Task: estimate the DFT-r2SCAN result for Zr2Hf2Si7P (C2/m).
Answer: E_form -0.6 eV/atom

Q: What does HSEsol give for Sr2Sb2O7 (Fd-3m)?
A: The E_form is -2.2 eV/atom.

Q: What does r2SCAN+rVV10 give for Sr2RhCu (R3m)?
A: The E_form is -0.2 eV/atom.

Q: What does DFT-r2SCAN give for Zr2PbN2 (P4/nmm)?
A: The E_form is -1.4 eV/atom.

Task: estimate the r2SCAN+rVV10 result for As17H17S23 (P1).
Answer: E_form -0.1 eV/atom

Q: What does DFT-r2SCAN give for ZrSiTe (P4/nmm)?
A: The E_form is -0.9 eV/atom.

Task: estimate the MS2 result for CrLaN3 (C2/c).
Answer: E_form -0.9 eV/atom

Q: What does DFT-r2SCAN give for VZrN (P4/nmm)?
A: The E_form is -1.4 eV/atom.

Q: What does DFT-r2SCAN give for Co15Nb16Ge16 (I-43m)?
A: The E_form is -0.5 eV/atom.

Task: estimate the DFT-r2SCAN result for InCd3CaLiO6 (C2).
Answer: E_form -1.8 eV/atom

Q: What does DFT-r2SCAN give for IrNi3N (Pm-3m)?
A: The E_form is 0.2 eV/atom.

Task: estimate the DFT-r2SCAN result for Ba2CeThO6 (P21/c).
Answer: E_form -3.5 eV/atom

Q: What does DFT-r2SCAN give for YZr3N5 (Cm)?
A: The E_form is -1.8 eV/atom.

Q: What does HSE06+D3 give for SnCaTe2 (P4/nmm)?
A: The E_form is -1.1 eV/atom.

Q: What does HSEsol give for TiHgO3 (C2/m)?
A: The E_form is -2.1 eV/atom.

Task: estimate the DFT-r2SCAN result for monoclinic CaC2-II.
Answer: E_form -0.1 eV/atom
Experimentally, CaC2 (C11, I4/mmm) has a formation enthalpy of -59.8 kJ/mol (298 K).